Compound; Space group; Case; Theory; Remark; Result
Si2N2O; Cmc21; Ti on Si's site, charge 0, atom: N with 2 Si at 1.71 Å and 1 Ti at 1.87 Å, 1.9 Å from the defect; PBEsol ΔSCF on r²SCAN geometries; such values missed their lab check; ΔBE(N 1s) vs. defect-free bulk -0.56 eV
(0001) surface of β-Si3N4 with NH2 and NH coverages of 6.0 and 6.0 nm⁻²; -; "N atom (in C3H12HfN3; bonded to 2 C and Hf) of the adsorbed product of the step N-Hf(NH2)(NEtMe)2* + NH3 → N-Hf(NH2)2(NEtMe)* + HNEtMe (earlier: Hf(NEtMe)4 binds at N-H and loses NEtMe as HNEtMe, then NH3 replaces the grafted group's NEtMe with NH2, releasing HNEtMe), θ = 0.67 nm⁻²"; HSE06 ΔSCF on r²SCAN+rVV10 geometries; "not checked against measurements; the product may have lower forms"; N 1s core-level shift relative to N bonded to 2 C and one Hf in gas-phase Hf(NEtMe)4 -1.39 eV
α-quartz SiO2(0001) with 9.7 geminal silanols per nm²; -; "N atom (in C8H26N4Sn; bonded to H, 2 C and Sn) of reacted Sn(NMe2)4 (turned into C8H26N4Sn (with H2 from the slab, on O)), coverage 0.70 per nm²"; PBEsol ΔSCF on r²SCAN+rVV10 geometries; "not checked against measurements; other products may be lower"; N 1s core-level shift relative to N bonded to 2 C and Sn in gas-phase Sn(NMe2)4 2.72 eV
bare Ru(0001); -; "N atom (in CH3N; bonded to C, and to 3 Ru of the surface) of the adsorbed product of the step NMe2* → NMe* + CH3* (earlier: NMe2 is adsorbed alone), coverage 0.99 per nm²"; r²SCAN ΔSCF on r²SCAN+rVV10 geometries; "not checked against measurements; the product may have lower forms"; "core-level N 1s binding-energy shift (relative to N bonded to H and 2 C in gaseous HNMe2, after adding the adsorbate-free surface's work function) -2.05 eV; initial-state part of the N 1s shift (relative to N bonded to H and 2 C in gaseous HNMe2, after adding the adsorbate-free surface's work function) 2.59 eV; final-state (screening) part of the N 1s shift (relative to N bonded to H and 2 C in gaseous HNMe2, after adding the adsorbate-free surface's work function) -4.64 eV"